Calculated properties

TaP [I41md], free-standing 2.05 nm diameter [100] nanowire, 70 atoms per repeat, as Ta35P35
functional: RPBE on rescaled r2SCAN geometries
remark: not checked against measurements; partly reconstructed from the ideal cut
energy ΔE above the bulk crystalline phase (T = 0 K): 0.435 eV atom⁻¹
surface excess energy based on nominal area at 0 K: 2.24 J m-2

TiAl [P4/mmm], free-standing 1.27 nm diameter [001] nanowire, indices of the four-atom cell, 32 atoms per repeat, as Al16Ti16
functional: RPBE on rescaled r2SCAN geometries
remark: not checked against measurements
energy ΔE above the bulk crystalline phase (T = 0 K): 0.570 eV atom⁻¹
surface excess energy based on nominal area at 0 K: 1.76 J m-2

tantalum silicide TaSi2 [P6_222], freestanding [2-1-10]-oriented nanowire, 0.59 nm in diameter,, 9 atoms per repeat, as Ta3Si6
functional: PBEsol on rescaled r2SCAN geometries
remark: not checked against measurements; partly reconstructed from the ideal cut
energy ΔE above the bulk crystalline phase (T = 0 K): 1.435 eV atom⁻¹
surface excess energy based on nominal area at 0 K: 2.35 J m-2

intermetallic PtAl2 [Fm-3m], unsupported 1.25-nm-thick nanosheet with (110) faces, made, 6 atomic layers
functional: PBEsol on rescaled r2SCAN geometries
remark: not checked against measurements
energy ΔE above the bulk crystalline phase (T = 0 K): 0.259 eV atom⁻¹
surface excess energy based on nominal area at 0 K: 1.52 J m-2

palladium silicide PdSi [Pnma], unsupported 0.52-nm-thick nanosheet with (010) faces, made, 3 atomic layers
functional: PBEsol on rescaled r2SCAN geometries
remark: not checked against measurements
energy ΔE above the bulk crystalline phase (T = 0 K): 0.540 eV atom⁻¹
surface excess energy based on nominal area at 0 K: 1.53 J m-2

intermetallic Pt2Al3 [P-3m1], freestanding [2-1-10]-oriented nanowire, 0.49 nm in diameter,, 5 atoms per repeat, as Al3Pt2
functional: RPBE on rescaled r2SCAN geometries
remark: not checked against measurements; partly reconstructed from the ideal cut
energy ΔE above the bulk crystalline phase (T = 0 K): 1.208 eV atom⁻¹
surface excess energy based on nominal area at 0 K: 1.45 J m-2

platinum silicide Pt2Si [I4/mmm], unsupported 0.4-nm-thick nanosheet with (001) faces, made, 3 atomic layers, both faces Si-terminated
functional: r2SCAN meta-GGA
remark: not checked against measurements
per-atom excess energy E_exc vs. bulk (0 K, extra atoms vs. diamond Si): 0.456 eV atom⁻¹
excess energy per unit nominal surface area at 0 K with diamond-structure silicon as the reference for surplus atoms: 0.94 J m-2

intermetallic Al2Sc [Fd-3m], unsupported 0.36-nm-thick nanosheet with (110) faces, made, 3 atomic layers, both faces Al-terminated
functional: r2SCAN meta-GGA
remark: not checked against measurements; magnetic here, unlike the bulk, perhaps spuriously
formation energy per atom relative to the bulk compound at 0 K (chemical potential of excess atoms taken from aluminum metal): 0.937 eV atom⁻¹
surface energy per nominal area at 0 K (excess atoms referenced to Al metal): 1.49 J m-2

intermetallic Cu3Al [Pmmn], unsupported 0.63-nm-thick nanosheet with (100) faces, made, with the a axis shorter than b, 3 atomic layers
functional: r2SCAN meta-GGA
remark: not checked against measurements
energy ΔE above the bulk crystalline phase (T = 0 K): 0.355 eV atom⁻¹
surface excess energy based on nominal area at 0 K: 1.48 J m-2

OsAl [Pm-3m], free-standing 0.21 nm thick (110) film, 1 atomic layer
functional: r2SCAN meta-GGA
remark: not checked against measurements; the relaxation wasn't fully converged; magnetic here, unlike the bulk, perhaps spuriously
energy ΔE above the bulk crystalline phase (T = 0 K): 1.976 eV atom⁻¹
surface excess energy based on nominal area at 0 K: 2.49 J m-2

intermetallic Pd2Al3 [P-3m1], unsupported 1.48-nm-thick nanosheet with (11-20) faces, made, 7 atomic layers
functional: RPBE on rescaled r2SCAN geometries
remark: not checked against measurements
energy ΔE above the bulk crystalline phase (T = 0 K): 0.166 eV atom⁻¹
surface excess energy based on nominal area at 0 K: 1.20 J m-2

Ru2Si [Pnma], free-standing 0.7 nm thick (100) film, 16 atomic layers, both faces Ru-terminated and cut 0.18 Å above the next Si layer
functional: r2SCAN meta-GGA
remark: not checked against measurements; magnetic here, unlike the bulk, perhaps spuriously
per-atom excess energy E_exc vs. bulk (0 K, extra atoms vs. diamond Si): 0.465 eV atom⁻¹
excess energy per unit nominal surface area at 0 K with diamond-structure silicon as the reference for surplus atoms: 2.01 J m-2

NbSi2 [P6222], free-standing 0.78 nm thick (10-11) film, 20 atomic layers, both faces Si-terminated and cut 0.67 Å above the next Si layer
functional: r2SCAN meta-GGA
remark: not checked against measurements; partly reconstructed from the ideal cut
per-atom excess energy E_exc vs. bulk (0 K, extra atoms vs. diamond Si): 0.483 eV atom⁻¹
excess energy per unit nominal surface area at 0 K with diamond-structure silicon as the reference for surplus atoms: 2.07 J m-2

zirconium silicide ZrSi2 [Cmcm], unsupported 1.1-nm-thick nanosheet with (001) faces, made, 6 atomic layers
functional: RPBE on rescaled r2SCAN geometries
remark: not checked against measurements
energy ΔE above the bulk crystalline phase (T = 0 K): 0.256 eV atom⁻¹
surface excess energy based on nominal area at 0 K: 1.33 J m-2

tantalum nitride Ta2N [P-3m1], freestanding [2-1-10]-oriented nanowire, 1.08 nm in diameter,, 21 atoms per repeat, as Ta14N7
functional: RPBE on rescaled r2SCAN geometries
remark: not checked against measurements
energy ΔE above the bulk crystalline phase (T = 0 K): 0.810 eV atom⁻¹
surface excess energy based on nominal area at 0 K: 2.57 J m-2

tantalum silicide Ta2Si [I4/mcm], unsupported 1.17-nm-thick nanosheet with (101) faces, made, 18 atomic layers, both faces Ta-terminated and cut 0.34 Å above the next Si layer
functional: r2SCAN meta-GGA
remark: not checked against measurements
energy ΔE above the bulk crystalline phase (T = 0 K): 0.468 eV atom⁻¹
surface excess energy based on nominal area at 0 K: 2.74 J m-2

CuAl2 [I4/mcm], free-standing 4.8 nm thick (110) film, 45 atomic layers, both faces Al-terminated and cut 1.35 Å above the next Al layer
functional: r2SCAN meta-GGA
remark: not checked against measurements
formation energy per atom relative to the bulk compound at 0 K (chemical potential of excess atoms taken from aluminum metal): 0.042 eV atom⁻¹
surface energy per nominal area at 0 K (excess atoms referenced to Al metal): 1.12 J m-2

hafnium silicide HfSi2 [Cmcm], freestanding [001]-oriented nanowire, 0.92 nm in diameter,, 15 atoms per repeat, as Hf5Si10
functional: RPBE on rescaled r2SCAN geometries
remark: not checked against measurements; partly reconstructed from the ideal cut
energy ΔE above the bulk crystalline phase (T = 0 K): 0.763 eV atom⁻¹
surface excess energy based on nominal area at 0 K: 1.71 J m-2

tantalum nitride TaN [Fm-3m], unsupported 0.47-nm-thick nanosheet with (110) faces, made, 3 atomic layers
functional: RPBE on rescaled r2SCAN geometries
remark: not checked against measurements
energy ΔE above the bulk crystalline phase (T = 0 K): 0.498 eV atom⁻¹
surface excess energy based on nominal area at 0 K: 1.72 J m-2

iridium silicide IrSi [Pnma], unsupported 1.94-nm-thick nanosheet with (100) faces, made, 21 atomic layers, both faces Si-terminated and cut 1.00 Å above the next Ir layer
functional: r2SCAN meta-GGA
remark: not checked against measurements
energy ΔE above the bulk crystalline phase (T = 0 K): 0.250 eV atom⁻¹
surface excess energy based on nominal area at 0 K: 2.74 J m-2

intermetallic Os2Al3 [I4/mmm], unsupported 0.36-nm-thick nanosheet with (101) faces, made, 6 atomic layers, both faces Al-terminated and cut 0.59 Å above the next Al layer
functional: RPBE on rescaled r2SCAN geometries
remark: not checked against measurements
formation energy per atom relative to the bulk compound at 0 K (chemical potential of excess atoms taken from aluminum metal): 0.700 eV atom⁻¹
surface energy per nominal area at 0 K (excess atoms referenced to Al metal): 1.46 J m-2

intermetallic Ru2Al3 [I4/mmm], freestanding [100]-oriented nanowire, 0.63 nm in diameter,, 7 atoms per repeat, as Al4Ru3
functional: PBEsol on rescaled r2SCAN geometries
remark: not checked against measurements
formation energy per atom relative to the bulk compound at 0 K (chemical potential of excess atoms taken from ruthenium metal): 1.461 eV atom⁻¹
surface energy per nominal area at 0 K (excess atoms referenced to Ru metal): 2.72 J m-2

intermetallic Al3Ir [P6_3/mmc], unsupported 0.83-nm-thick nanosheet with (10-10) faces, made, 7 atomic layers, both faces Al-terminated
functional: r2SCAN meta-GGA
remark: not checked against measurements
formation energy per atom relative to the bulk compound at 0 K (chemical potential of excess atoms taken from aluminum metal): 0.356 eV atom⁻¹
surface energy per nominal area at 0 K (excess atoms referenced to Al metal): 1.55 J m-2